DFT results

When chalcopyrite ZnSnP2 (I-42d) is calculated with r²SCAN, the net magnetization is 0.00 Bohr magnetons per atom.
We ran r²SCAN on Fe2Pt (No. 139) and found that its net magnetization is 0.00 Bohr magnetons per atom.
When Sr3Hg3Sn2 (No. 63) is calculated with r²SCAN, the net magnetization is 0.00 Bohr magnetons per atom.
We ran r²SCAN on Ca3Ir2Ga2 (No. 57) and found that its net magnetization is 0.00 Bohr magnetons per atom.
When LaPd5 (P6/mmm) is calculated with r²SCAN, the net magnetization is 0.00 Bohr magnetons per atom.
When Fe7Ge3 (No. 12) is calculated with r²SCAN+rVV10, the net magnetization is 1.82 Bohr magnetons per atom.
When La5In2Bi2 (No. 64) is calculated with r²SCAN, the net magnetization is 0.11 Bohr magnetons per atom.
We ran HSE on La3Sc5O12 (No. 230) and found that its net magnetization is 0.00 Bohr magnetons per atom.
We ran HSE on Y16C7SbS8 (P-1) and found that its net magnetization is 0.00 Bohr magnetons per atom.
We ran r²SCAN on Zr2N (No. 59) and found that its net magnetization is 0.00 Bohr magnetons per atom.
When ErFe2Si2 (No. 139) is calculated with r²SCAN (remark: 4f moments left out), the net magnetization is 1.00 Bohr magnetons per atom.
When Hf2CoPd (No. 12) is calculated with r²SCAN, the net magnetization is 0.00 Bohr magnetons per atom.